Simulation summary

amorphous Al₂O₃ with 7.2 OH/nm², reaction O-H* + MoCl5 → O-MoCl4* + HCl at a full inhibitor layer of butylsilane (bound by SiH3(nBu) + H* → SiC4H11* + H2; 2.7 per nm²), less one molecule per cell,, lateral cell area: 1.11 nm²
functional: r2SCAN+rVV10
remark: one patch of a glass that a learned potential made; the slab has a lower form
reacting H-Cl distance at the transition state: 1.47 Å
reacting Mo-O distance at the transition state: 1.91 Å
reacting O-H distance at the transition state: 1.32 Å
reacting Mo-Cl distance at the transition state: 2.68 Å

amorphous Ta2O5 with 4.7 OH per nm², reaction O-H* + MoO2Cl2 → O-MoO2Cl* + HCl at a full inhibitor layer of trimethoxy(propyl)silane (bound by Si(nPr)(OMe)3 + H* → SiC5H13O2* + CH4O; 1.6 per nm²), less one molecule per cell,, 1.27 nm² cell
functional: r2SCAN+rVV10
remark: an unconfirmed saddle; one patch of a glass that a learned potential made; the slab has a lower form
reacting H-Cl distance at the transition state: 1.30 Å
reacting Mo-O distance at the transition state: 1.93 Å
reacting O-H distance at the transition state: 2.80 Å
reacting Mo-Cl distance at the transition state: 3.95 Å

amorphous TiO₂ with 4.1 OH/nm², reaction O-H* + TiCl4 → O-TiCl3* + HCl at a full inhibitor layer of butanethiol (bound by BuSH + OH* → C4H9S* + H2O; 2.7 per nm²), lateral cell area: 1.46 nm²
functional: r2SCAN+rVV10
remark: an unconfirmed saddle; one patch of a glass that a learned potential made
reacting H-Cl distance at the transition state: 1.40 Å
reacting Ti-O distance at the transition state: 1.95 Å
reacting O-H distance at the transition state: 1.45 Å
reacting Ti-Cl distance at the transition state: 3.30 Å

amorphous HfO₂ with 6.7 OH/nm², reaction [C4H9O3P]H* + MoO2Cl2 → [C4H9O3P]MoO2Cl* + HCl at a full inhibitor layer of butylphosphonic acid (bound by BuPO3H2 + OH* → PC4H10O3* + H2O; 3.3 per nm²), lateral cell area: 1.19 nm²
functional: r2SCAN+rVV10
remark: an unconfirmed saddle; one patch of a glass that a learned potential made
reacting H-Cl distance at the transition state: 1.52 Å
reacting Mo-O distance at the transition state: 2.15 Å
reacting O-H distance at the transition state: 1.25 Å
reacting Mo-Cl distance at the transition state: 2.79 Å

amorphous SiO₂ with 4.1 OH/nm², reaction O-H* + MoO2Cl2 → O-MoO2Cl* + HCl at a full inhibitor layer of pyridine (bound by pyridine → pyridine*; 2.1 per nm²), lateral cell area: 1.45 nm²
functional: r2SCAN+rVV10
remark: one patch of a glass that a learned potential made; the slab has a lower form
reacting H-Cl distance at the transition state: 1.79 Å
reacting Mo-O distance at the transition state: 2.02 Å
reacting O-H distance at the transition state (shortest of 3): 1.04 Å
reacting O-H distance at the transition state (longest of 3): 1.41 Å
reacting Mo-Cl distance at the transition state: 2.60 Å

clean Ru(0001), reaction [C5H6O2]H* + HfCl4 → [C5H6O2]HfCl3* + HCl at a full inhibitor layer of acetylacetone (enol) (bound by Hacac → C5H7O2* + ½ H2; 2.5 per nm²), lateral cell area: 1.57 nm²
functional: r2SCAN+rVV10
reacting H-Cl distance at the transition state: 1.35 Å
reacting Hf-O distance at the transition state: 2.16 Å
reacting O-H distance at the transition state: 1.63 Å
reacting Hf-Cl distance at the transition state: 2.74 Å

hydroxylated m-ZrO₂(-111) slab carrying 4.5 bridging OH per nm², reaction O-H* + MoCl5 → O-MoCl4* + HCl at a full inhibitor layer of aniline (bound by aniline + OH* → C6H6N* + H2O; 2.3 per nm²), less one molecule per cell,, lateral cell area: 1.33 nm²
functional: r2SCAN+rVV10
remark: its electronic state is in doubt
reacting H-Cl distance at the transition state: 2.38 Å
reacting Mo-O distance at the transition state: 2.00 Å
reacting O-H distance at the transition state: 0.98 Å
reacting Mo-Cl distance at the transition state: 2.73 Å